GGA-PBEsol gives substitutional oxygen on the fluorine site (site 2 of 3) in F₇FrY₂ [Cmmm, no. 65] (1 out of 21) a net spin magnetisation per cell of 1 μ_B and a maximum atom-resolved spin moment of 0.863 μ_B.
optB88-vdW predicts that the (112̄0) surface of Al₆Cu₂Ru [P3̄m1, no. 164] (8.1 Å thick film) has a mean density of states in a window of roughly ±0.2 eV centred on EF of 0.458 states/eV per atom.
r²SCAN gives the neutral germanium self-interstitial in ordered Ge₀.₅Si₀.₅NbSb [P4̄m2, no. 115] (supercell size: 24 atoms, reference: pure elements) an energy of formation of 5.30 eV.
r²SCAN predicts that GaNi₆Ta [P6̄m2, no. 187] has a length of lattice vector a of 5.081 Å and a unit-cell edge length c of 4.128 Å.
SCAN+rVV10 gives the (112̄0) surface of AuBaPd₂ [R3̄m, no. 166] (4.6 Å thick film) an E_vac − EF of 3.94 eV.
HSE12s predicts that a neutral tin antisite on the silver site in Ag₂MgSn [P4/mmm, no. 123] (simulation box of 32 atoms) has a mean density of states in a window of roughly ±0.4 eV centred on EF of 0.280 states/eV per atom.
GGA-PBEsol predicts that a neutral vacancy on the oxygen sublattice (3-fold site) in CaHfO₃ [Imma, no. 74] (supercell size: 30 atoms, reference: pure elements) has an energy of formation of 6.81 eV.
HSE predicts that substitutional zirconium on the lanthanum site (site 2 of 4) in LaP₂ [Cc, no. 9] (1 out of 8) has a theoretical largest spacing between adjacent energy levels near the Fermi level of 0.783 eV and a theoretical E_LUMO − E_HOMO of 0.000 eV.
r2SCAN+D3(BJ) predicts that a neutral vacancy on the tantalum sublattice in Hf₂Se₄TaTe₂ [P3m1, no. 156] (simulation box of 36 atoms) has a mean density of states in a window of roughly ±0.4 eV centred on EF of 0.243 states/eV per atom.
HSE predicts that substitutional gallium on the aluminum site (next to 4 Al and 8 Pt) in Al₃CuPt₄ [C2/m, no. 12] (1 out of 12) has a substitution energy E_sub of 0.96 eV.
LDA gives substitutional manganese on the copper site in BCCuY [P4/nmm, no. 129] (1 out of 8) (remark: doubtful: it includes the strain energy of another functional's geometry) a substitution energy E_sub of 0.00 eV.
GGA-PBEsol gives BiCu₄Sb₃Sr₄ [Imm2, no. 44] an aggregate compressional wave velocity VP of 3.935 km/s, an isotropic aggregate VS of 2.335 km/s and a θD from elastic constants of 261.4 K.
rVV10 gives ordered MgSe₀.₈Te₀.₂ [I4̄m2, no. 119] a θD from elastic constants of 234.1 K.
LDA predicts that Ti5Si3 [P63/mcm] has a mean density of states in a window of roughly ±0.4 eV centred on EF of 0.739 states/eV per atom.
GGA-PBEsol predicts that substitutional manganese on the chromium site in quadruple perovskite Cr₄Cu₃O₁₂Y (1 out of 8) has a substitution energy E_sub of 0.52 eV.
r²SCAN gives Ag₄Pt₄Sc₃Y [Cm, no. 8] a formation energy of -0.83 eV per atom.